Relaxed structures from a DFT study of the reaction Co(acac)2* → Co(acac)* + acac* on Co/Si-terminated CoSi(100) precovered with 3.8 I per nm²

They can include metastable forms and reference structures, such as a clean host or a free molecule. Learned potentials proposed many of the starting structures, and made any amorphous part.

A slab (Co64I6Si64), relaxed in rev-vdW-DF2 with the first 64 atoms held:
134
Lattice="12.4992 0 0 0 12.4992 0 0 0 27.5" pbc="T T F"
Co 0 2.219 6
Co 6.25 2.219 6
Co 3.125 5.344 6
Co 9.374 5.344 6
Co 0 8.469 6
Co 6.25 8.469 6
Co 3.125 11.594 6
Co 9.374 11.594 6
Si 0.983 0 6.055
Si 7.232 0 6.055
Si 4.107 3.125 6.055
Si 10.357 3.125 6.055
Si 0.983 6.25 6.055
Si 7.232 6.25 6.055
Si 4.107 9.374 6.055
Si 10.357 9.374 6.055
Si 4.687 0.58 6.874
Si 10.937 0.58 6.874
Co 2.468 1.562 6.929
Co 8.718 1.562 6.929
Si 1.562 3.704 6.874
Si 7.812 3.704 6.874
Co 5.593 4.687 6.929
Co 11.842 4.687 6.929
Si 4.687 6.829 6.874
Si 10.937 6.829 6.874
Co 2.468 7.812 6.929
Co 8.718 7.812 6.929
Si 1.562 9.954 6.874
Si 7.812 9.954 6.874
Co 5.593 10.937 6.929
Co 11.842 10.937 6.929
Co 4.687 2.468 8.21
Co 10.937 2.468 8.21
Co 1.562 5.593 8.21
Co 7.812 5.593 8.21
Co 4.687 8.718 8.21
Co 10.937 8.718 8.21
Co 1.562 11.842 8.21
Co 7.812 11.842 8.21
Si 0.58 1.562 8.264
Si 6.829 1.562 8.264
Si 3.704 4.687 8.264
Si 9.954 4.687 8.264
Si 0.58 7.812 8.264
Si 6.829 7.812 8.264
Si 3.704 10.937 8.264
Si 9.954 10.937 8.264
Co 5.344 0 9.138
Co 11.594 0 9.138
Si 3.125 0.983 9.084
Si 9.374 0.983 9.084
Co 2.219 3.125 9.138
Co 8.469 3.125 9.138
Si 0 4.107 9.084
Si 6.25 4.107 9.084
Co 5.344 6.25 9.138
Co 11.594 6.25 9.138
Si 3.125 7.232 9.084
Si 9.374 7.232 9.084
Co 2.219 9.374 9.138
Co 8.469 9.374 9.138
Si 0 10.357 9.084
Si 6.25 10.357 9.084
Co 0.017 2.222 10.418
Co 6.265 2.223 10.426
Co 3.143 5.341 10.423
Co 9.392 5.349 10.421
Co 0.015 8.471 10.418
Co 6.261 8.458 10.42
Co 3.139 11.594 10.425
Co 9.385 11.589 10.415
Si 4.114 3.12 10.49
Si 10.367 3.122 10.484
Si 0.992 6.244 10.481
Si 7.24 6.247 10.492
Si 4.109 9.368 10.484
Si 10.36 9.371 10.481
Si 0.985 12.493 10.48
Si 7.235 12.496 10.486
Si 4.698 0.559 11.307
Si 10.937 0.559 11.321
Co 2.479 1.543 11.328
Co 8.73 1.538 11.299
Si 1.571 3.679 11.332
Si 7.828 3.693 11.305
Co 5.62 4.669 11.336
Co 11.861 4.677 11.323
Si 4.694 6.802 11.33
Si 10.946 6.811 11.327
Co 2.481 7.794 11.324
Co 8.73 7.799 11.332
Si 1.568 9.925 11.329
Si 7.81 9.932 11.32
Co 5.601 10.907 11.299
Co 11.841 10.922 11.322
Co 4.734 2.464 12.607
Co 10.984 2.477 12.593
Co 1.609 5.598 12.597
Co 7.887 5.614 12.622
Co 4.721 8.723 12.596
Co 10.977 8.728 12.596
Co 1.577 11.827 12.587
Co 7.849 11.851 12.592
Si 0.585 1.494 12.802
Si 3.709 4.617 12.8
Si 9.992 4.651 12.814
Si 0.583 7.759 12.793
Si 6.826 7.756 12.804
Si 9.952 10.881 12.803
Si 6.861 1.526 12.866
Si 3.707 10.879 12.852
Co 8.476 3.06 13.408
Co 5.33 12.418 13.415
Si 3.215 0.882 13.472
Si 9.445 0.939 13.503
Co 2.227 2.979 13.5
Si 0.09 4.041 13.538
Si 6.373 4.03 13.476
Co 5.35 6.107 13.501
Co 11.621 6.131 13.492
Si 3.212 7.157 13.535
Si 9.479 7.191 13.547
Co 2.223 9.232 13.495
Co 8.459 9.257 13.491
Si 0.07 10.289 13.54
Si 6.31 10.309 13.503
Co 11.586 12.378 13.487
I 10.762 0.299 15.867
I 1.428 3.33 15.892
I 10.748 6.43 15.881
I 4.55 6.451 15.892
I 1.38 9.584 15.882
I 7.621 9.672 15.866
